* Ta3Ge4Si2 (space group C222, no. 21): LDA mean density of states in a window of roughly ±0.2 eV centred on E_F 0.348 states/eV per atom
* Au6Pd (space group P4/mmm): LDA (VWN) mean density of states in a window of roughly ±0.2 eV centred on E_F 0.310 states/eV per atom
* NbRuPd (space group P6_3/mmc, no. 194): HISS+SOC mean density of states in a window of roughly ±0.2 eV centred on E_F 0.400 states/eV per atom
* Sc2SeS (space group R3m, no. 160): optPBE-vdW mean density of states in a window of roughly ±0.2 eV centred on E_F 0.242 states/eV per atom, mean magnitude of the group velocity on the Fermi surface 2.595 10⁵ m/s
* TiRuCN (space group I-4m2, no. 119): BLYP mean density of states in a window of roughly ±0.2 eV centred on E_F 0.716 states/eV per atom
* LaRu2P2 (space group I4/mmm): r2SCAN+rVV10 mean density of states in a window of roughly ±0.2 eV centred on E_F 0.523 states/eV per atom
* W4Nb3Mo (space group Cm, no. 8): r2SCAN+D3(BJ) mean density of states in a window of roughly ±0.2 eV centred on E_F 0.454 states/eV per atom
* Y4Au3Cd (space group P4/mmm): r2SCAN mean density of states in a window of roughly ±0.2 eV centred on E_F 0.550 states/eV per atom